Simulation summary

Q: What does PBEsol give for InAl3SbAs3 (space group P3m1, #156) (-3% biaxial strain in the (10-10) plane)?
A: The lowest optical phonon at the zone centre (negative if imaginary) is 28.45 cm⁻¹.

Q: What does PBEsol give for ordered Nb2In0.5Ga0.5 (space group C2/m, #12)?
A: The lowest optical phonon at the zone centre (negative if imaginary) is 91.49 cm⁻¹.

Q: What does r2SCAN give for rubidium barium platinum oxide (Rb2BaPtO4) (space group I-4m2, #119) (on the lattice of K2BaPtO4)?
A: The calculated band gap is 0.0 eV.

Task: estimate the r2SCAN result for the La-Ag compound La5Ag (space group P4/mmm, #123) (+3% biaxial strain in the (110) plane).
Answer: volume 34 Å³/atom